First-principles data

1. HF adsorbed on Si-terminated PtSi(011) (axes b < a < c): detailed balance with unit sticking on r2SCAN+rVV10//rev-vdW-DF2 (remark: the same calculation in rev-vdW-DF2 missed its lab check on binding energies) log10 k<sub>des</sub>(200 °C) in s⁻¹ 11.4, log10 k<sub>des</sub>(300 °C) in s⁻¹ 11.7, log10 k<sub>des</sub>(400 °C) in s⁻¹ 11.9
2. methylated amorphous SiO<sub>2</sub> as a model for SiOCH, with 2.8 Si–CH<sub>3</sub> nm⁻² and 1.4 OH nm⁻², reaction [C4H6O2]H* + RuO4 → [C4H6O2]ORuO2(OH)* at a full inhibitor layer of butanoic acid (bound by nPrCOOH + OH* → C4H7O2* + H2O; 0.7 per nm²), 1.45 nm² cell, gas at 10 Pa: transition-state theory on r2SCAN+rVV10 (remark: not checked against measurements; one patch of a glass that a learned potential made; the product can fall back, so it assumes a further step that takes 1 s; the slab may have a lower form; with estimated vibrations) lg(r<sub>net</sub> / s⁻¹) per site, competing pathways excluded, T = 150 °C -5.4, lg(r<sub>net</sub> / s⁻¹) per site, competing pathways excluded, T = 250 °C -4.4, lg(r<sub>net</sub> / s⁻¹) per site, competing pathways excluded, T = 350 °C -5.4
3. loss of PF<sub>3</sub> from RhH(PF<sub>3</sub>) to give RhH in the gas phase: CCSD(T)//ωB97X-D3(BJ) (remark: not checked against measurements) bond strength (BDE, 0 K) 2.24 eV
4. Σ5 (001) twist grain boundary in rock-salt MgO: r²SCAN (remark: from thin grains and few k-points, so it can be tenths of an eV off) E<sub>HO</sub> − E<sub>VBM</sub>(bulk) 0.14 eV, lowest unoccupied level relative to the bulk conduction band minimum -0.99 eV
5. Ru [Fm-3m], Os on Ru's site at the intrinsic stacking fault on (111): r2SCAN (VASP) (remark: this method missed its lab check; no larger than its uncertainty) Δγ per 1% of sites (dilute random solution estimate) -0.3 mJ/m²
6. CsCl-type RhTi: TASK (remark: not checked against measurements; the lattice has imaginary phonons at 295 K in one or more functionals) S<sub>F</sub>, summed over both spins 57.0 Å⁻², v<sub>F</sub> (Fermi-surface average) 4.51 ×10⁵ m/s, N(E<sub>F</sub>) 1.26 states/(eV atom)
7. a-In–Ga–Zn–O with cation ratio In:Ga:Zn = 2:3:1, Ga atom (with a share of the trapped electrons; neighbours O at 1.86, 1.90 and 1.96 Å; nearest metal In at 2.72 Å; 3.88 Å from the defect) at interstitial H (charge -1; as a hydroxyl; nearest metals Zn at 2.4 Å, In at 2.5 Å, In at 2.5 Å, In at 2.6 Å and In at 2.9 Å): HSE06 on r2SCAN geometries (remark: such values missed their lab check; a learned potential made the glass; metals trap two of the electrons, and in HSE06 such forms are almost never as stable as charge +1; includes a lasting rearrangement of the glass) C_Q (e²qQ/h) of ⁷¹Ga -16.7 MHz, asymmetry η<sub>Q</sub> of the quadrupole coupling tensor 0.75
8. 6-cation-layer rutile (P42/mnm) TiO<sub>2</sub>(101) slab in vacuum, at -2% biaxial strain, bare: r2SCAN+rVV10 (remark: not checked against measurements; these methods wrongly put other TiO2 phases below rutile) energy relative to the bulk rutile (P42/mnm) phase without strain 405.2 meV per cation, energy of the equally strained crystal that it was cut from relative to the bulk rutile (P42/mnm) phase without strain 31.9 meV per cation
9. isolated Co adatom on one W layer pseudomorphic with Ta(110): transition-state theory on RPBE with r2SCAN+rVV10's prefactor (remark: not checked against measurements; the added element's arrangement is assumed) hopping rate per path in the easiest direction at 25 °C 960 s⁻¹, hopping rate per path in the easiest direction at 100 °C 69000 s⁻¹, hopping rate per path in the easiest direction at 250 °C 9e+06 s⁻¹, hopping rate per path in the easiest direction at 400 °C 1.3e+08 s⁻¹
10. C substituting for N at the 180° domain wall on (10-10) in wurtzite AlN, the zigzag inversion boundary IDB*, charge -1, one defect per 93 Å² of wall: r2SCAN+rVV10 distance from C to its nearest bonded neighbor at the lowest-energy domain-wall site 1.87 Å, C Bader charge at the energetically favored wall site -3.10 e, shortest C bond length in the preferred domain 1.88 Å, net Bader charge of C in the lower-energy domain -3.09 e
11. adsorbate-free TiN(100) paired with non-crystalline SiO<sub>2</sub> bearing 4.1 OH per square nanometre, initial uptake of tricarbonyl(1,3-cyclohexadiene)ruthenium after the inhibitor butanal (100 Pa; a full layer wherever it stays), precursor at 10 Pa: transition-state theory on r2SCAN+rVV10 (no better than guessing on published processes) (remark: this method missed its lab check on sticking probabilities; first steps on ideal surfaces, not a film's selectivity; one patch of a glass that a learned potential made; the limits are for a further step that takes 1 s or no time; the slab has a lower form; this approach missed its lab check on selectivity; uptake on SiO2 may be too low; uptake on TiN(100) may be too low) lower bound on log₁₀(r_TiN(100)/r_SiO<sub>2</sub>) at 150 °C -53.1, lower bound on log₁₀(r_TiN(100)/r_SiO<sub>2</sub>) at 250 °C -43.2, lower bound on log₁₀(r_TiN(100)/r_SiO<sub>2</sub>) at 350 °C -36.4, log10 of the TiN(100)/SiO<sub>2</sub> uptake rate ratio, upper limit, at 150 °C -45.3, log10 of the TiN(100)/SiO<sub>2</sub> uptake rate ratio, upper limit, at 250 °C -34.5, log10 of the TiN(100)/SiO<sub>2</sub> uptake rate ratio, upper limit, at 350 °C -29.4
12. c-Si, substitutional Te (Te<sub>Si</sub>), charge +2, no free-carrier scattering, 1e20 defects/cm³: PBEsol (partly with r2SCAN force constants) + T-matrix and Boltzmann transport (remark: the same calculation in r2SCAN missed its lab check on dopants that give free carriers) average phonon-defect scattering rate at 1 THz due to force-constant changes only 0.022 ns⁻¹, average phonon-defect scattering rate at 1.5 THz due to force-constant changes only 0.13 ns⁻¹, average phonon-defect scattering rate at 2 THz due to force-constant changes only 0.53 ns⁻¹, average phonon-defect scattering rate at 3 THz due to force-constant changes only 15 ns⁻¹, average phonon-defect scattering rate at 4 THz due to force-constant changes only 55 ns⁻¹, average phonon-defect scattering rate at 6 THz due to force-constant changes only 27 ns⁻¹
13. the reaction cyclo[BBB]* → BBB* on Mo(110): optB88-vdW//rev-vdW-DF2 (remark: not checked against measurements) ΔE<sub>r</sub> (each adsorbed species calculated separately) -0.92 eV
14. AlAs [F-43m, cubic], 1/2[1-10](111) slip, in the shuffle set, under 2% tensile biaxial strain in the plane: r²SCAN magnitude of the slip displacement vector 4.096 Å
15. GaInO<sub>4</sub>Zn [P2/m, monoclinic], Hf–vacancy defect pair (Hf<sub>In</sub>–V<sub>Zn</sub>), Ga and Zn ordered in rows, charge 0, spin 1/2, on the In site with 6 O at a mean 2.19 Å, about C1 symmetry: HSE (remark: this charge is never the stable one) total spin-up minus spin-down population of the Ga atoms -0.01 electrons, total spin-up minus spin-down population of the Hf atoms 0.00 electrons, total spin-up minus spin-down population of the In atoms 0.00 electrons, total spin-up minus spin-down population of the O atoms 1.01 electrons, total spin-up minus spin-down population of the Zn atoms 0.01 electrons
16. HfO<sub>2</sub>:Pr (Pca2₁, 12.5% cation-site substitution, 3.12% of O sites vacant for charge balance), stress-free, one quasi-random Hf28Pr4O62 cell: r2SCAN+rVV10 (remark: the polar phase is strongly distorted) cell volume divided by the number of cation sites 34.31 Å^3, mean polar shift of the anions from ideal fluorite positions 0.189 Å
17. alpha-Al<sub>2</sub>O<sub>3</sub> [R-3c, rhombohedral], P interstitial defect (P<sub>i</sub>), charge +3, no free-carrier scattering, 1e20 defects/cm³, averaged over directions: r2SCAN + T-matrix and Boltzmann transport (remark: this method missed its lab check on dopants that give free carriers; the defect's scattering is probably a little low) κ<sub>L</sub> (300 K, boundary MFP 20 nm) 9.54 W/(m K), κ<sub>L</sub> (300 K, boundary MFP 100 nm) 14.8 W/(m K), κ<sub>L</sub> (300 K, boundary MFP 1000 nm) 22.2 W/(m K)
18. reaction Co(CH2CHCH2)(CO)3(g) + 4 SiH3Cl(g) → CoSi2(s) + CH3CHCH2(g) + 2 SiCl2(g) + 3 CO(g) + 11/2 H2(g): ωB97M(2) with measured sublimation enthalpies and rev-vdW-DF2's formation energy of the solid (remark: the same calculation in ωB97M-V missed its lab check) change in enthalpy on reaction, ΔH, at 298 K 4.46 eV
19. GaLi<sub>2</sub>Pt [F-43m, cubic]: r2SCAN with spin–orbit coupling (remark: not checked against measurements) areal ballistic conductance for transport normal to the (001) plane 0.863 ×10¹⁵ S/m², areal ballistic conductance for transport normal to the (110) plane 0.825 ×10¹⁵ S/m², areal ballistic conductance for transport normal to the (111) plane 0.825 ×10¹⁵ S/m², orientation-averaged ballistic conductance per unit area 0.838 ×10¹⁵ S/m²
20. neutral hydrolysis of the SiHF-Si backbond in water on an edge of the H-capped Si10 cage model of Si(100), 3 further explicit waters, in pure water, associative path: LC-ωPBE-D3(BJ)/SMD//B3LYP-D4 (remark: this method missed its lab check; the change with temperature is unreliable) log10 of the per-bond transition state theory rate in s⁻¹ at 80 °C in pure H2O -2.0, log10 of the per-bond transition state theory rate in s⁻¹ at 160 °C in pure H2O -0.8
21. zinc-blende GeSi [F-43m, cubic], Mn interstitial defect (Mn<sub>i</sub>), an ordered alloy, net spin 5 μB at charge +2 and 4 μB at charge +1: HSE (+1/+2) charge transition level above the VBM 0.37 eV, (+1/+2) charge transition level below the CBM 0.72 eV
22. gas-phase dissociative ionization e⁻ + AlH(OMe)2 → AlH(OMe) + OCH3⁺ (rearranged) + 2 e⁻: B2GP-PLYP-D3(BJ)//ωB97X-D3(BJ) (remark: not checked against measurements) thermochemical threshold at 0 K 12.11 eV
23. amorphous In-Ga-Zn oxide (In:Ga:Zn = 1:1:4), O atom (neighbours Ga at 1.84 Å (which has 4 O), Zn at 1.86 Å (3 O), In at 2.14 Å (5 O); 2.74 Å from the defect) at an O vacancy (charge +1; the missing O was bonded to 1 In and 3 Zn; nearest metals Zn at 1.7 Å, Zn at 1.7 Å, Zn at 1.9 Å, In at 2.4 Å and Ga at 3.6 Å): r²SCAN (remark: a learned potential made the glass; this form is never the stable one in HSE06) l = 0 component of the spin population in the atom's PAW augmentation sphere 0.003 electrons, atomic p spin population (PAW sphere) 0.049 electrons
24. gaseous W2Br8S2, from the crystal with space group P21/c, 2 formula units per primitive cell: rev-vdW-DF2 total dipole moment μ<sub>tot</sub> 0.00 D, lowest vibrational frequency in the harmonic approximation 29 1/cm, d<sub>avg</sub>(W–S) 2.101 Å, d<sub>avg</sub>(W–Br) 2.621 Å
25. gaseous GaMe3(OH2), name: aquatrimethylgallium: ωB97M-V//ωB97X-D3(BJ) (remark: not checked against measurements; the ion is at best metastable) negative-ion vertical detachment energy (ion made up of loosely held fragments) 1.05 eV
26. gas-phase ion-pair formation e⁻ + GeHMeCl → GeHMe⁺ + Cl⁻ + e⁻: r2SCAN-D4//ωB97X-D3(BJ) (remark: not checked against measurements) thermochemical threshold at 0 K 8.03 eV
27. HfOF<sub>2</sub> in amorphous form, reaction Hf* + 4 F* + 3 Hhfac(g) → Hf vacancy + HfF(hfac)3(g) + 3 HF(g) at a top Hf atom (originally bonded to 6 F), 1.39 nm² cell: RPBE//r2SCAN+rVV10 (remark: r2SCAN+rVV10 missed its lab check on which materials etch; one site of one small amorphous model) overall reaction energy, normalized per atom removed 1.59 eV
28. gaseous IrS2, name: iridium disulfide: B2GP-PLYP-D3(BJ)//ωB97X-D3(BJ) (remark: not checked against measurements) adiabatic electron affinity 3.24 eV, vertical detachment energy of the anion 3.15 eV
29. hydroxylated bixbyite In<sub>2</sub>O<sub>3</sub>(111) (3.4 bridging OH nm⁻²) after exchange of 1.1 OH nm⁻² for Cl, 1.78 nm² cell: HSE06//r2SCAN+rVV10 E<sub>vac</sub>(modified) − E<sub>vac</sub>(unmodified), each relative to the potential deep in the slab 0.73 eV
30. AlRu [Pm-3m, cubic], step (edge ∥ [010]) on the (100) surface (Al termination), unreconstructed, one layer high, from the vicinal (501) surface with terraces 14.9 Å wide, lowest-energy edge termination in PBEsol at midway chemical potentials, whose least coordinated atom is Al with 6 neighbours, with 0.5 more Al atoms per period than the crystal and its terraces would have: GGA-PBEsol (remark: such dipoles came out smaller than the few measured ones) step dipole moment per repeat unit (positive when it reduces the work function) -0.464 D
31. adsorbed SiF<sub>3</sub>N(CH<sub>3</sub>)<sub>2</sub> on Ni/Si-terminated NiSi(111): RPBE//rev-vdW-DF2 (remark: the same calculation in rev-vdW-DF2 missed its lab check) adsorption energy E<sub>ads</sub> (negative = bound) 0.42 eV, E<sub>f</sub> vs. CH<sub>4</sub>(g), NH<sub>3</sub>(g), SiH<sub>4</sub>(g), HF(g) and H<sub>2</sub>(g) -1.23 eV
32. formation of Mo(OH)Cl<sub>4</sub>I from MoOCl<sub>4</sub> and HI via gas-phase addition: ωB97M-V//ωB97X-D3(BJ) κ<sub>Eck</sub> at 100 °C for the highest-lying TS 4.4, κ<sub>Eck</sub> at 200 °C for the highest-lying TS 2.4, κ<sub>Eck</sub> at 300 °C for the highest-lying TS 1.8, κ<sub>Eck</sub> at 400 °C for the highest-lying TS 1.5